Simulation summary

With LDA, we obtain for a neutral Se-on-Te antisite defect (site 3 of 7) in Sn4Ge4SeTe7 (P1, #1) (supercell size: 32 atoms) a calculated max. energy gap near EF of 0.330 eV and a calculated occupied-unoccupied gap of 0.330 eV.